When Se incorporated on the I sublattice in a sheet of CaTlTeI (1 in 9) is calculated with r²SCAN (remark: doubtful), the electron affinity is 5.77 eV.

When the (010) face of MoRuGe4 in P21/m (5.2 Å film) is calculated with BEEF-vdW (remark: doubtful: it includes the strain energy of another functional's geometry), the specific surface energy is 1.26 J m⁻².

When the (110) face of Y3AlN in Cmcm (13.6 Å film) is calculated with PBEsol, the specific surface energy is 1.26 J m⁻².

When the (110) face of Rh8Al in I4/mmm (17.0 Å film) is calculated with r2SCAN+D3(BJ), the average DOS within approximately ±0.2 eV of the Fermi level is 1.405 states/eV per atom.

When In incorporated on the Sn sublattice in YRh2Sn in I4/mmm (1 in 8) is calculated with r²SCAN, the average DOS within approximately ±0.4 eV of the Fermi level is 0.399 states/eV per atom.

When the (010) surface of BaSI in C2/m (6.4 Å film) is calculated with PBEsol, the specific surface energy is 0.24 J m⁻².

When neutral Si on the Mn site in Y2MnSi2 in C2/m (30-atom cell, from the pure elements) is calculated with MACE-MPA-0 (machine-learned potential), the E_f is 0.30 eV.

When a neutral Ta vacancy in TiTa2Ru6Al3 in P-3m1 (36-atom cell) is calculated with LDA, the average DOS within approximately ±0.4 eV of the Fermi level is 0.665 states/eV per atom.

When Co2PdPtNi5 in Cm is calculated with SevenNet-0 (machine-learned potential), the cell volume per atom is 11.9 Å^3/atom.

When In2Po5 in C2/m is calculated with r2SCAN+D4, the cell volume per atom is 37.8 Å^3/atom.

When Ge incorporated on the Ga sublattice in Sc3Zn7Ga2 in C2/m (1 in 6) is calculated with HSE06, the average DOS within approximately ±0.4 eV of the Fermi level is 0.469 states/eV per atom.

When the (10-10) surface of RhPdAs in P-62m (11.1 Å film) is calculated with HSE06, the average DOS within approximately ±0.2 eV of the Fermi level is 0.255 states/eV per atom.

When the (110) surface of ScIrBi in F-43m (11.3 Å film) is calculated with vdW-DF3-opt1 (remark: doubtful: it includes the strain energy of another functional's geometry), the specific surface energy is 1.24 J m⁻².

When the (11-20) surface of Mg2LaZn2Sn2 in R-3m (7.0 Å film) is calculated with r2SCAN+SOC, the work function Φ is 3.73 eV.

We ran HSE06 on Sr2H3B5O11 in C2 and found that its cell parameter a is 10.25 angstrom, its cell length b is 8.005 angstrom and its unit-cell edge length c is 6.393 angstrom.

We ran PBEsol on YSc5Rh3Pd3 in Imm2 and found that its polycrystalline P-wave velocity is 4.904 km/s, its transverse sound velocity v_t of the polycrystalline aggregate is 2.222 km/s and its Debye temperature (elastic) is 288.1 K.